Computed values

Within HSE06, an I substitutional on Te in InTe-II (1 out of 16) is found to have a DOS within ~0.4 eV of EF of 0.401 states/eV per atom.
HfSb (space group No. 198) was studied in r2SCAN, where its DOS within ~0.4 eV of EF equals 0.387 states/eV per atom.
A neutral He interstitial in CaMg11Pd (space group No. 2) (26 atoms/cell) was studied in HSE12s, where its DOS within ~0.4 eV of EF equals 0.412 states/eV per atom.
A Zr substitutional on Ti (site 4 of 4) in Hf3Ti4N7 (space group No. 107) (dopant: Zr, 25%) was studied in TASK, where its DOS within ~0.4 eV of EF equals 0.343 states/eV per atom.
Within r2SCAN, the neutral Ag vacancy (next to 6 Ag and 6 Pd) in Pd2Ag5 (space group No. 2) (28 atoms/cell) is found to have a DOS within ~0.4 eV of EF of 0.272 states/eV per atom.
A neutral C self-interstitial in TaTi3C4 (space group No. 65) (32 atoms/cell) was studied in HISS, where its DOS within ~0.4 eV of EF equals 0.162 states/eV per atom.
A Li substitutional on Au in LaPdAuIn (space group No. 160) (1 out of 8) was studied in PBEsol, where its DOS within ~0.4 eV of EF equals 0.585 states/eV per atom.
Within r2SCAN, a neutral S vacancy (site 6 of 10) in V3S5 (space group P1) (32-atom cell) (remark: doubtful) is found to have a DOS within ~0.4 eV of EF of 0.399 states/eV per atom, a spin polarisation near the Fermi level of 20.86 %, a total magnetic moment per cell of 10.05 μ_B and a largest local spin magnetic moment μ_spin of 2.051 μ_B.
Ca2ScAg3 (space group P4/mmm) was studied in PBEsol, where its DOS within ~0.4 eV of EF equals 0.728 states/eV per atom.
Within BEEF-vdW, Ba4BiSe2 (space group No. 141) (remark: doubtful: the average over energy may be far from the value at the Fermi level itself, and can even change the other way) is found to have a DOS within ~0.4 eV of EF of 0.666 states/eV per atom.
A neutral Sn-on-Ti antisite (site 2 of 2) in Ti4SnSiN2 (space group No. 187) (32 atoms/cell) was studied in optPBE-vdW, where its DOS within ~0.4 eV of EF equals 0.590 states/eV per atom.
LaRhAsO (space group P4/nmm) was studied in rMS-RPBEl, where its DOS within ~0.4 eV of EF equals 0.477 states/eV per atom.
Nb3GaC (space group No. 63) was studied in r2SCAN+SOC, where its DOS within ~0.4 eV of EF equals 0.417 states/eV per atom.
Ba2Ir3AgSn4 (space group No. 21) was studied in r2SCAN, where its DOS within ~0.4 eV of EF equals 0.654 states/eV per atom.
antiperovskite Sc3InN (space group No. 221) was studied in MS-B86bl, where its DOS within ~0.4 eV of EF equals 0.465 states/eV per atom.
Within PBEsol, Y2Au4ZnGa3 (space group No. 21) is found to have a DOS within ~0.4 eV of EF of 0.474 states/eV per atom.
Within HSE06, a neutral Cu-on-Pt antisite (site 1 of 4) in Pt9CuZn2 (space group P4/mmm) (48-atom cell) is found to have a DOS within ~0.4 eV of EF of 0.602 states/eV per atom.
CaZr5N6 (space group No. 12) was studied in HISS, where its DOS within ~0.4 eV of EF equals 0.219 states/eV per atom.
Within HSE06+D3(BJ), TaGeTe4 (space group No. 36) is found to have a DOS within ~0.4 eV of EF of 0.329 states/eV per atom.
Within r2SCAN, a neutral Se-on-Zr antisite in Hf2ZrSe2Te4 (space group No. 156) (36 atoms/cell) is found to have a DOS within ~0.4 eV of EF of 0.168 states/eV per atom.
Within MS-PBEl, a neutral Y vacancy in Y4ZrN5 (space group I4/m) (30-atom cell) is found to have a DOS within ~0.4 eV of EF of 0.022 states/eV per atom.
Y6AuSe5 (space group No. 12) was studied in r2SCAN, where its DOS within ~0.4 eV of EF equals 0.363 states/eV per atom.
Within optPBE-vdW, a neutral Te-on-Pd antisite in Pd3Te8 (space group No. 148) (33 atoms/cell) is found to have a DOS within ~0.4 eV of EF of 0.533 states/eV per atom.
Within r2SCAN, a Cr substitutional on W in TaWV2C4 (space group No. 10) (1 out of 4) (remark: doubtful: the cells may be in different spin or electronic states, so their differences needn't come from the stated change) is found to have a DOS within ~0.4 eV of EF of 0.443 states/eV per atom.